| Formula | System | Functional | Remark | Integrated s spin density within the atom's PAW sphere [electrons] | Atomic p spin population (PAW sphere) [electrons] | d-projected spin population within the atomic PAW sphere [electrons] |
|---|---|---|---|---|---|---|
| low-density a-InGaZnO4 (ρ = 5.53 g/cm³) | In atom (neighbours O at 2.08, 2.09, 2.23, 2.23 and 2.25 Å; nearest metal Zn at 3.08 Å; 2.18 Å from the defect) at an O vacancy (charge +1; the missing O was bonded to 1 In and 2 Ga; nearest metals Ga at 1.7 Å, In at 2.2 Å, Ga at 2.5 Å, Zn at 3.0 Å and Ga at 3.5 Å) | LAK on r²SCAN geometries | a learned potential made the glass; it may ionize in a larger cell; this form is never the stable one in HSE06 | 0.019 | 0.017 | 0.009 |